{"formula": "SrCa3O4", "sg": "C2/m", "case": "(010) surface, 5.2 Å film", "xc": "PBEsol", "average nearest-neighbor distance ⟨dNN⟩ [Å]": 2.316, "slab thickness between the outermost nuclei [Å]": 3.493, "shortest interatomic contact [Å]": 2.256}